{"compound": "cadmium bromide", "space_group": "I4₁/amd, tetragonal", "system": "spin polarisation off", "method": "r2SCAN+rVV10", "cell volume per atom [Å³ per atom]": 30}
{"compound": "Ru5B2", "space_group": "P63/mmc", "method": "r2SCAN meta-GGA", "cell volume per atom [Å³ per atom]": 12}
{"compound": "KLiMn5Cu2As5", "space_group": "P4/nmm", "method": "r2SCAN meta-GGA", "shear modulus G [GPa]": 21, "elastic modulus (E) [GPa]": 54}
{"compound": "LaO₅RuSi", "space_group": "Pbam, orthorhombic", "method": "r2SCAN+rVV10", "density [g cm⁻³]": 6.27, "energy above the convex hull of competing phases [meV/atom]": 116, "cohesive energy [eV per atom]": 6.42}
{"compound": "sodium tin iridium oxide Na₂SnIrO₆", "space_group": "P2₁/c, monoclinic", "method": "r2SCAN meta-GGA", "cell volume per atom [Å³ per atom]": 11}
{"compound": "copper mercury oxide Cu₂Hg₂O₅", "space_group": "P2/c, monoclinic", "method": "r2SCAN+rVV10", "calculated direct band gap [eV]": 0.85}
{"compound": "F₄O₅P₂Zr", "space_group": "P2₁/m, monoclinic", "method": "r2SCAN+rVV10", "shear modulus G [GPa]": 11, "elastic modulus (E) [GPa]": 28}
{"compound": "Si2Te3", "space_group": "P1", "method": "rev-vdW-DF2", "formation energy per atom [eV per atom]": 0.0, "measured": "Si2Te3 (P-31c): formation enthalpy -18.3 kcal/mol (mass spectrometry of vapour)"}
{"compound": "lanthanum titanium germanide LaTiGe₃", "space_group": "P6₃/mmc, hexagonal", "method": "r2SCAN meta-GGA", "formation energy per atom [eV per atom]": -0.8}
{"compound": "lead scandium fluoride PbScF₇", "space_group": "P1̄, triclinic", "method": "r2SCAN meta-GGA", "remark": "the crystal is unstable", "F₂ release energy [eV per molecule]": 1.86}
{"compound": "Zn7Be5Si6O24", "space_group": "P1", "method": "HSE06 hybrid DFT", "calculated energy band gap [eV]": 5.6}
{"compound": "actinium bismuth thorium oxide AcBiThO₆", "space_group": "Imm2, orthorhombic", "method": "r2SCAN meta-GGA", "formation energy per atom [eV per atom]": -2.6}
{"compound": "CO₄Zr₃", "space_group": "C2/m, monoclinic", "method": "r2SCAN+rVV10", "cell volume per atom [Å³ per atom]": 12}
{"compound": "intermetallic Cu₃Zn₃In", "space_group": "P4/nmm, tetragonal", "method": "r2SCAN meta-GGA", "cell volume per atom [Å³ per atom]": 14}
{"compound": "gallium aluminum sulfide GaAlS₃", "space_group": "Pnma, orthorhombic", "method": "G0W0@r2SCAN", "calculated minimum direct gap minus fundamental gap from G0W0, excluding exciton binding [eV]": 0.02}
{"compound": "PtTiO4", "space_group": "P21/c", "system": "no spin", "method": "r2SCAN meta-GGA", "density [g cm⁻³]": 8.03, "cohesive energy [eV per atom]": 5.59}
{"compound": "zirconium niobium molybdenum nitride Zr₂NbMoN₄", "space_group": "Pmn2₁, orthorhombic", "method": "r2SCAN meta-GGA", "bulk modulus B0 [GPa]": 290}
{"compound": "Ba₆Hf₃MoO₁₈TaTc", "space_group": "P4mm, tetragonal", "method": "r2SCAN meta-GGA", "shear modulus G [GPa]": 105, "elastic modulus (E) [GPa]": 261}
{"compound": "platinum molybdenum oxide PtMoO₅", "space_group": "P1̄, triclinic", "system": "spin polarisation off", "method": "r2SCAN+rVV10", "cell volume per atom [Å³ per atom]": 11}
{"compound": "scandium(III) sulfide", "space_group": "R3̄c, rhombohedral", "method": "HSE06 hybrid DFT", "calculated energy band gap [eV]": 2.6, "measured": "Sc2S3 (Fddd): band gap 2.8 eV"}
{"compound": "CuAu2TiSe4", "space_group": "P21/m", "method": "r2SCAN+rVV10", "density [g cm⁻³]": 7.67, "energy above the convex hull of competing phases [meV/atom]": 56, "cohesive energy [eV per atom]": 3.94, "N(EF) [per eV per atom]": 0.14}
{"compound": "S₆Sb₃Sc", "space_group": "P4/mmm, tetragonal", "method": "r2SCAN+rVV10", "formation energy per atom [eV per atom]": -0.5}
{"compound": "BiCrGeO₅", "space_group": "Fmm2, orthorhombic", "method": "r2SCAN+U+rVV10", "cell volume per atom [Å³ per atom]": 14}
{"compound": "disodium cyanamide", "space_group": "C2/m, monoclinic", "method": "HSE06 hybrid DFT", "calculated direct band gap [eV]": 4.72}
{"compound": "MnFeB", "space_group": "P63mc", "system": "(10-12) surface, no spin", "method": "GGA-PBEsol", "specific surface energy [J/m2]": 3.6}
{"compound": "titanium indium carbide TiIn₂C", "space_group": "P4/nmm, tetragonal", "method": "r2SCAN meta-GGA", "density [g cm⁻³]": 6.65, "cohesive energy [eV per atom]": 4.75, "N(EF) [per eV per atom]": 0.29}
{"compound": "scandium gallium nitride Sc₂GaN₃", "space_group": "Pmn2₁, orthorhombic", "method": "r2SCAN meta-GGA", "cell volume per atom [Å³ per atom]": 11}
{"compound": "tantalum platinum germanide Ta₄Pt₅Ge₅", "space_group": "I4̄, tetragonal", "system": "temperature: 900, doping: 20", "method": "a constant relaxation time in r2SCAN with spin-orbit coupling", "S (n-type, 10²⁰ cm⁻³, 900 K, constant τ) [μV/K]": -272, "thermopower at 900 K for hole doping of 10²⁰ cm⁻³ within the constant scattering time approximation [μV/K]": 384}
{"compound": "Au₂BiSi₃", "space_group": "Cmcm, orthorhombic", "method": "r2SCAN meta-GGA", "net magnetization [Bohr magnetons per atom]": 0.0}
{"compound": "Ni7Fe10O24", "space_group": "C2/m", "method": "r2SCAN meta-GGA", "bulk modulus B0 [GPa]": 185}
{"compound": "lithium telluride Li₃Te₂", "space_group": "C2, monoclinic", "method": "r2SCAN meta-GGA", "formation energy per atom [eV per atom]": -1.1}
{"compound": "yttrium zirconium telluride YZr₂Te₃", "space_group": "P6̄m2, hexagonal", "method": "r2SCAN+rVV10", "cell volume per atom [Å³ per atom]": 26}